Calculated properties

| Compound | Space group | System | Functional | Remark | Result |
|---|---|---|---|---|---|
| K₂LiAlP₂ | Ibam, #72 | at 300 kelvin | r2SCAN meta-GGA | - | 50% thermal conductivity accumulation frequency at 100 nm grain size 78 cm^-1; 90% thermal conductivity accumulation frequency at 100 nm grain size 203 cm^-1 |
| Ba₄Ga₄SnSe₁₂ | P4̄2₁c, #114 | at 600 kelvin | r2SCAN+rVV10 | - | lattice contribution to the thermal conductivity 0.56 W/(m K); lattice thermal conductivity without isotope scattering 0.56 W/(m K); lattice thermal conductivity κL for 100 nm grains 0.51 W/(m K); thermal diffusivity α (lattice only) 0.39 mm²/s; isochoric volumetric heat capacity 1.42 MJ/(m³ K); anharmonic phonon line width in % of frequency (heat-capacity-weighted average) 3.8 |
| CsHf₂(PO₄)₃ | R3̄c, #167 | - | r2SCAN meta-GGA | - | ν of the strongest IR band 1004 cm^-1; intensity of the strongest IR band 8640 km/mol; total integrated IR intensity 19463 km/mol; highest LO frequency of the IR-active modes 1210 cm^-1 |
| Ba3Al2N4 | C2/c | at 600 K | r2SCAN meta-GGA | - | percentage ratio of third-order to harmonic forces under classical thermal sampling 22; percent of heat-carrying phonon scattering due to four-phonon processes 20; off-diagonal contribution to lattice thermal conductivity in percent 41 |
| η-MgZn₂ | - | - | r2SCAN meta-GGA | - | Tc (μ* = 0.10) 0.11 K; Tc (μ* = 0.16) 0.00 K |
| InGeS₃ | P3̄1m, #162 | electron carriers | r2SCAN + SOC | - | Seebeck coefficient S at T = 900 K and doping concentration 1e+18 cm⁻³ -443 μV K⁻¹; Seebeck coefficient S at T = 900 K and doping concentration 1e+19 cm⁻³ -251 μV K⁻¹; Seebeck coefficient S at T = 900 K and doping concentration 1e+20 cm⁻³ -100 μV K⁻¹ |
| Ba₃ZnIrO₆ | C2/c, #15 | - | r2SCAN meta-GGA | - | average frequency weighted by the Ba partial VDOS 107 cm^-1; average frequency weighted by the Zn partial VDOS 144 cm^-1; average frequency weighted by the Ir partial VDOS 183 cm^-1; average frequency weighted by the O partial VDOS 362 cm^-1 |
| ZnTeO₃ | Pbca, #61 | - | r2SCAN meta-GGA | - | r.m.s. amplitude of vibration of zinc parallel to the a axis at 298 K 0.105 angstrom; root mean square displacement (RMSD) of Zn along the crystallographic b axis at 298 K 0.088 angstrom; r.m.s. amplitude of thermal vibration of Zn along the c-axis at T = 298 K 0.107 angstrom; r.m.s. amplitude of vibration of tellurium parallel to the a axis at 298 K 0.085 angstrom; root mean square displacement (RMSD) of Te along the crystallographic b axis at 298 K 0.087 angstrom; r.m.s. amplitude of thermal vibration of Te along the c-axis at T = 298 K 0.091 angstrom |
| SrZnPF | P4/nmm, #129 | - | r2SCAN + SOC | The undoped crystal's own electrons and holes change the coefficient by 10 μV/K or more up to 10¹⁸ per cm³ at 900 K, and the second set's often at heavier doping and lower temperature too. Those values hang on the gap, and on giving electrons and holes the same relaxation time. r2SCAN usually makes a gap too narrow. HSE06 gives these bands a gap of 1.69 eV | 600 K conductivity-to-relaxation-time ratio (undoped) 0.00013 ×10¹⁸ per Ω m s; 900 K conductivity-to-relaxation-time ratio (undoped) 0.0095 ×10¹⁸ per Ω m s |
| BiRuSe | P2₁/c, #14 | hole transport | r2SCAN + SOC | The undoped crystal's own electrons and holes change the coefficient by 10 μV/K or more up to 10¹⁹ per cm³ at 600 K and up to 10²⁰ at 900 K, and the second set's often at heavier doping and lower temperature too. Those values, of which some even have their sign reversed, hang on the gap, and on giving electrons and holes the same relaxation time. r2SCAN usually makes a gap too narrow. HSE06 gives these bands a gap of 0.80 eV | Seebeck coefficient S at T = 300 K and doping concentration 1e+18 cm⁻³ 572 μV K⁻¹; Seebeck coefficient S at T = 300 K and doping concentration 1e+19 cm⁻³ 376 μV K⁻¹; Seebeck coefficient S at T = 300 K and doping concentration 1e+20 cm⁻³ 195 μV K⁻¹; Seebeck coefficient S at T = 300 K and doping concentration 1e+21 cm⁻³ 83 μV K⁻¹ |
| BaIn2(P2O7)2 | C2/c | - | r2SCAN meta-GGA | - | highest phonon frequency ω_max 1243 cm^-1; maximum ωLO(Γ) 1243 cm^-1; average phonon frequency ⟨ω⟩ 487 cm^-1; TD derived from the average phonon frequency 934 K; largest frequency gap in the phonon band structure 176 cm^-1; E_ZPE 90.6 meV atom⁻¹ |
| K₂NiAs₂ | Cmcm, #63 | electron carriers | HSE06 + SOC | - | highest power factor normalised by the relaxation time at 300 K 14 ×10¹⁰ W/(m K² s); highest power factor normalised by the relaxation time at 600 K 37 ×10¹⁰ W/(m K² s); highest power factor normalised by the relaxation time at 900 K 64 ×10¹⁰ W/(m K² s) |